DFT results

Ti5NiSb3 (P63/mcm, #193), Ti-site Zr (Zr(Ti)) (8-fold site), substitution level 1/20 | SevenNet-0 (machine-learned potential) | energy of substitution: 0.0 eV
TiAu9 (C2/m, #12), Au-site In (In(Au)) (site 2 of 5), substitution level 1/27 | MACE-MPA-0 (machine-learned potential) | energy of substitution: -0.4 eV
TiWAl6 (C2/m, #12), Ti-site Zr (Zr(Ti)), substitution level 1/6 | GGA-PBEsol | energy of substitution: -0.1 eV
zincblende beryllium selenide, Se-site Bi (Bi(Se)), substitution level 1/27 | PET-OMat-S (machine-learned potential) | energy of substitution: 4.0 eV
Sc4AuZn3 (P4/mmm, #123), Zn-site Li (Li(Zn)) (site 3 of 3), substitution level 1/12 | GGA-PBEsol | energy of substitution: 0.9 eV
InGaB2P4 (Amm2, #38), In-site Pb (Pb(In)), substitution level 1/4 | r2SCAN+SOC (remark: doubtful: it includes the strain energy of another functional's geometry) | energy of substitution: 2.2 eV
CaCo3Ga2 (P6/mmm), Sr substituting for Ca, 1 in 6 | r²SCAN (remark: doubtful) | energy of substitution: 0.6 eV
Sr4IrO6 (R-3c), Mn substituting for Ir, 1 in 4 | GGA-PBEsol | energy of substitution: -2.9 eV